Within PBEsol + defect scattering theory, a Vac_Nb-N_i pair in tetragonal Al3Nb (niobium trialuminide) (I4/mmm, no. 139) (Strukturbericht D0_22) (remark: not checked against measurements; only the initial slope, as a whole at.% may add far less) is found to have a Tr(Δρ0)/(3c) (c → 0) of 127 μΩ cm per at.%.
Within r2SCAN + defect scattering theory, a Vac_Ti-N_i pair in tetragonal Al3Ti (titanium trialuminide) (I4/mmm, no. 139) (Strukturbericht D0_22) (remark: not checked against measurements) is found to have a Tr(Δρ0)/(3c) (c → 0) of 34.1 μΩ cm per at.%, a specific residual resistivity along the a axis (dilute limit) of 31.2 μΩ cm per at.% and a Δρ0,c per at.% in the dilute limit of 39.7 μΩ cm per at.%.